First-principles data

| Formula | Symmetry | Functional | Formation energy [eV per atom] |
|---|---|---|---|
| BaIn2As2 | No. 11 | DFT (r2SCAN) | -0.8 |